Computed values

formula, symmetry, system, theory, remark, result
m-hafnium(IV) oxide, -, "Fe_i, total magnetization (μB): 3 for q = +1, 2 for q = 0", DD-r2SCAN, from an extrapolated curve; such values missed their lab check, "E_rel (q = 0, from the q = +1 geometry) 1.31 eV"
wurtzite aluminium nitride, "P63mc, no. 186", "As_N, total magnetization (μB): 1 for q = +1, 0 for q = 0", HSE06, such values missed their lab check, "E_rel (q = +1, from the q = 0 geometry) 0.72 eV; dimensionless Huang–Rhys coupling constant S for the defect relaxing in charge state +1 from its charge 0 geometry 15; effective phonon energy at charge +1, +1/0 configuration coordinate 40 meV; E_rel (q = 0, from the q = +1 geometry) 0.85 eV; dimensionless Huang–Rhys coupling constant S for the defect relaxing in charge state 0 from its charge +1 geometry 15; effective phonon energy at charge 0, +1/0 configuration coordinate 50 meV"
sphalerite (zinc monosulfide), -, "S_Zn, total magnetization (μB): 1 for q = +1, 0 for q = 0", r2SCAN, from an extrapolated curve; such values missed their lab check, "E_rel (q = +1, from the q = 0 geometry) 0.48 eV"
wurtzite GaN, P63mc, "Fe on Ga's site next to a vacancy of Ga, net spin 5 μB at charge -1 and 6 μB at charge -2", DD-r2SCAN, may be a broken-symmetry spin state; the spin is unsure; such values missed their lab check, "E_rel (q = -1, from the q = -2 geometry) 0.48 eV; dimensionless Huang–Rhys coupling constant S for the defect relaxing in charge state -1 from its charge -2 geometry 9.9; effective phonon energy at charge -1, -1/-2 configuration coordinate 41 meV; E_rel (q = -2, from the q = -1 geometry) 0.51 eV; dimensionless Huang–Rhys coupling constant S for the defect relaxing in charge state -2 from its charge -1 geometry 10; effective phonon energy at charge -2, -1/-2 configuration coordinate 43 meV"
cubic carbon, "Fd-3m, no. 227", "C_i, total spin moment of 1 μB in the -1 charge state and 0 μB in the -2 charge state, with a metastable structure in the -1 charge state", r2SCAN, one charge would lose its carrier to a band; such values missed their lab check, "E_rel (q = -1, from the q = -2 geometry) 0.07 eV; dimensionless Huang–Rhys coupling constant S for the defect relaxing in charge state -1 from its charge -2 geometry 0.85; effective phonon energy at charge -1, -1/-2 configuration coordinate 86 meV; E_rel (q = -2, from the q = -1 geometry) 0.07 eV; dimensionless Huang–Rhys coupling constant S for the defect relaxing in charge state -2 from its charge -1 geometry 0.84; effective phonon energy at charge -2, -1/-2 configuration coordinate 86 meV"
rutile TiO2, P42/mnm, "Co on Ti's site, net spin 2 μB at charge +1 and 1 μB at charge 0", r2SCAN, one charge is never the lowest (negative U); the same atoms are lower as another defect; one charge would lose its carrier to a band; depends on the cell's size; from an extrapolated curve; such values missed their lab check, "E_rel (q = +1, from the q = 0 geometry) 0.62 eV; dimensionless Huang–Rhys coupling constant S for the defect relaxing in charge state +1 from its charge 0 geometry 19"
zinc blende carborundum, -, "Zn_Si, total magnetization (μB): 3 for q = +1, 2 for q = 0", DD-r2SCAN, such values missed their lab check, "E_rel (q = +1, from the q = 0 geometry) 0.31 eV; dimensionless Huang–Rhys coupling constant S for the defect relaxing in charge state +1 from its charge 0 geometry 6.0; effective phonon energy at charge +1, +1/0 configuration coordinate 43 meV; E_rel (q = 0, from the q = +1 geometry) 0.35 eV; dimensionless Huang–Rhys coupling constant S for the defect relaxing in charge state 0 from its charge +1 geometry 6.4; effective phonon energy at charge 0, +1/0 configuration coordinate 47 meV"
cubic diindium trioxide, -, "N_i, total magnetization (μB): 1 for q = +2, 2 for q = +1", HISS, from an extrapolated curve; such values missed their lab check, "E_rel (q = +1, from the q = +2 geometry) 3.74 eV"
alpha-germanium, -, "Vac_Ge–Vac_Ge pair, total magnetization (μB): 1 for q = -1, 2 for q = -2", DD-r2SCAN, the spin is unsure; a lower electronic state was found; less sure for a partly filled level; depends on the cell's size; such values missed their lab check, "E_rel (q = -1, from the q = -2 geometry) 0.02 eV; dimensionless Huang–Rhys coupling constant S for the defect relaxing in charge state -1 from its charge -2 geometry 1.5; effective phonon energy at charge -1, -1/-2 configuration coordinate 10 meV; E_rel (q = -2, from the q = -1 geometry) 0.02 eV; dimensionless Huang–Rhys coupling constant S for the defect relaxing in charge state -2 from its charge -1 geometry 1.7; effective phonon energy at charge -2, -1/-2 configuration coordinate 11 meV"
monoclinic zirconium(IV) oxide, "P21/c, no. 14", "As_Zr, total magnetization (μB): 1 for q = -2, 0 for q = -3", HISS, one charge is never the lowest (negative U); the same atoms are lower as another defect; a lower electronic state was found; such values missed their lab check, "E_rel (q = -2, from the q = -3 geometry) 1.28 eV; dimensionless Huang–Rhys coupling constant S for the defect relaxing in charge state -2 from its charge -3 geometry 39; effective phonon energy at charge -2, -2/-3 configuration coordinate 28 meV; E_rel (q = -3, from the q = -2 geometry) 1.20 eV; dimensionless Huang–Rhys coupling constant S for the defect relaxing in charge state -3 from its charge -2 geometry 33; effective phonon energy at charge -3, -2/-3 configuration coordinate 32 meV"
2H-tungsten(IV) sulfide, -, Ba_W, HSE06, "not converged with the cell's size; unreliable, as a larger cell changes the relaxation energy greatly", "lattice reorganization energy λ (h⁺ capture, initial q = -2) 0.06 eV"
MgO, Fm-3m, "Pt on Mg's site, net spin 0 μB at charge +2 and 1 μB at charge +1", HISS, such values missed their lab check, "E_rel (q = +2, from the q = +1 geometry) 1.86 eV; dimensionless Huang–Rhys coupling constant S for the defect relaxing in charge state +2 from its charge +1 geometry 25; effective phonon energy at charge +2, +2/+1 configuration coordinate 73 meV; E_rel (q = +1, from the q = +2 geometry) 1.95 eV; dimensionless Huang–Rhys coupling constant S for the defect relaxing in charge state +1 from its charge +2 geometry 28; effective phonon energy at charge +1, +2/+1 configuration coordinate 66 meV"
InGaZnO4, P2/m, "W on In's site next to Zn on Ga's site, with its cations ordered, on the In site with 6 O neighbours at a mean 2.19 Å, net spin 0 μB at charge +2 and 1 μB at charge +1", DD-r2SCAN, such values missed their lab check, "E_rel (q = +2, from the q = +1 geometry) 1.17 eV; dimensionless Huang–Rhys coupling constant S for the defect relaxing in charge state +2 from its charge +1 geometry 55; effective phonon energy at charge +2, +2/+1 configuration coordinate 18 meV; E_rel (q = +1, from the q = +2 geometry) 1.26 eV; dimensionless Huang–Rhys coupling constant S for the defect relaxing in charge state +1 from its charge +2 geometry 62; effective phonon energy at charge +1, +2/+1 configuration coordinate 17 meV"
α-quartz silicon(IV) oxide, "P3221, no. 154", "Vac_O–H_i pair, total magnetization (μB): 0 for q = +1, 1 for q = 0", HISS, one charge is never the lowest (negative U); such values missed their lab check, "E_rel (q = +1, from the q = 0 geometry) 3.11 eV"
theta-aluminum(III) oxide, -, "Vac_Al, at the Al site with 4 O neighbors (average distance 1.77 Å), spin moment 2 μB in the +1 charge state and 3 μB in the 0 charge state", HSE06, the spin is unsure; from an extrapolated curve; such values missed their lab check, "E_rel (q = 0, from the q = +1 geometry) 6.47 eV"
ordered Hf0.5Zr0.5O2, "Pc, no. 7", "W_Hf–H_i pair, total spin moment of 2 μB in the +1 charge state and 1 μB in the 0 charge state, with a metastable structure in the 0 charge state", HISS, such values missed their lab check, "E_rel (q = +1, from the q = 0 geometry) 1.31 eV; dimensionless Huang–Rhys coupling constant S for the defect relaxing in charge state +1 from its charge 0 geometry 36; effective phonon energy at charge +1, +1/0 configuration coordinate 32 meV; E_rel (q = 0, from the q = +1 geometry) 0.88 eV; dimensionless Huang–Rhys coupling constant S for the defect relaxing in charge state 0 from its charge +1 geometry 28; effective phonon energy at charge 0, +1/0 configuration coordinate 24 meV"
wurtzite zinc monoxide, "P63mc, no. 186", "Cu_Zn–Vac_O pair, total magnetization (μB): 1 for q = 0, 0 for q = -1", HSE06, one charge is never the lowest (negative U); such values missed their lab check, "E_rel (q = 0, from the q = -1 geometry) 0.91 eV; dimensionless Huang–Rhys coupling constant S for the defect relaxing in charge state 0 from its charge -1 geometry 48; effective phonon energy at charge 0, 0/-1 configuration coordinate 16 meV; E_rel (q = -1, from the q = 0 geometry) 1.10 eV; dimensionless Huang–Rhys coupling constant S for the defect relaxing in charge state -1 from its charge 0 geometry 43; effective phonon energy at charge -1, 0/-1 configuration coordinate 22 meV"
beta-Si3N4, P63/m, "C on Si's site next to Ti on Si's site, net spin 1 μB at charge +1 and 0 μB at charge 0, in a metastable form at charge 0", HISS, such values missed their lab check, "E_rel (q = +1, from the q = 0 geometry) 0.99 eV; dimensionless Huang–Rhys coupling constant S for the defect relaxing in charge state +1 from its charge 0 geometry 14; effective phonon energy at charge +1, +1/0 configuration coordinate 63 meV; E_rel (q = 0, from the q = +1 geometry) 1.04 eV; dimensionless Huang–Rhys coupling constant S for the defect relaxing in charge state 0 from its charge +1 geometry 14; effective phonon energy at charge 0, +1/0 configuration coordinate 69 meV"
β-gallium sesquioxide, -, "P_O, at the O site with 4 Ga neighbors (average distance 2.01 Å), spin moment 0 μB in the +5 charge state and 1 μB in the +4 charge state", HISS, it has rearranged away from the named sites; the same atoms are lower as another defect; one charge is never the lowest (negative U); an unsure charge correction; such values missed their lab check, "E_rel (q = +5, from the q = +4 geometry) 2.57 eV; dimensionless Huang–Rhys coupling constant S for the defect relaxing in charge state +5 from its charge +4 geometry 40; effective phonon energy at charge +5, +5/+4 configuration coordinate 63 meV; effective phonon energy at charge +4, +5/+4 configuration coordinate 37 meV"
rutile SnO2, P42/mnm, "Mg on Sn's site, net spin 2 μB at charge 0 and 1 μB at charge -1", HISS, such values missed their lab check, "E_rel (q = 0, from the q = -1 geometry) 1.39 eV; dimensionless Huang–Rhys coupling constant S for the defect relaxing in charge state 0 from its charge -1 geometry 42; effective phonon energy at charge 0, 0/-1 configuration coordinate 29 meV; E_rel (q = -1, from the q = 0 geometry) 1.47 eV; dimensionless Huang–Rhys coupling constant S for the defect relaxing in charge state -1 from its charge 0 geometry 40; effective phonon energy at charge -1, 0/-1 configuration coordinate 33 meV"
elemental silicon-I, -, "Au_Si–Cr_i pair, total magnetization (μB): 2 for q = +1, 3 for q = 0", r2SCAN, may be a broken-symmetry spin state; such values missed their lab check, "E_rel (q = +1, from the q = 0 geometry) 0.06 eV; dimensionless Huang–Rhys coupling constant S for the defect relaxing in charge state +1 from its charge 0 geometry 2.2; effective phonon energy at charge +1, +1/0 configuration coordinate 27 meV; E_rel (q = 0, from the q = +1 geometry) 0.06 eV; dimensionless Huang–Rhys coupling constant S for the defect relaxing in charge state 0 from its charge +1 geometry 2.2; effective phonon energy at charge 0, +1/0 configuration coordinate 28 meV"
rutile germanium(IV) oxide, "P42/mnm, no. 136", "Vac_Ge, total magnetization (μB): 2 for q = 0, 1 for q = -1", r2SCAN, the same atoms are lower as another defect; the spin is unsure; such values missed their lab check, "E_rel (q = 0, from the q = -1 geometry) 0.79 eV; dimensionless Huang–Rhys coupling constant S for the defect relaxing in charge state 0 from its charge -1 geometry 16; effective phonon energy at charge 0, 0/-1 configuration coordinate 36 meV; E_rel (q = -1, from the q = 0 geometry) 0.96 eV; dimensionless Huang–Rhys coupling constant S for the defect relaxing in charge state -1 from its charge 0 geometry 19; effective phonon energy at charge -1, 0/-1 configuration coordinate 40 meV"
ZrSiO4, I41/amd, "N on O's site, net spin 1 μB at charge +2 and 0 μB at charge +1, in a metastable form at charge +1", DD-r2SCAN, one charge is never the lowest (negative U); the same atoms are lower as another defect; such values missed their lab check, "E_rel (q = +2, from the q = +1 geometry) 1.32 eV; dimensionless Huang–Rhys coupling constant S for the defect relaxing in charge state +2 from its charge +1 geometry 23; effective phonon energy at charge +2, +2/+1 configuration coordinate 51 meV; E_rel (q = +1, from the q = +2 geometry) 1.36 eV; dimensionless Huang–Rhys coupling constant S for the defect relaxing in charge state +1 from its charge +2 geometry 23; effective phonon energy at charge +1, +2/+1 configuration coordinate 52 meV"
cubic BAs, F-43m, Ir on B's site, r2SCAN with HSE06 band edges, "unreliable, as a larger cell changes the relaxation energy greatly", Franck–Condon relaxation energy on electron trapping by the +1 charge state 0.30 eV; mean phonon energy E_ph for capture of an electron by the +1 charge state 34 meV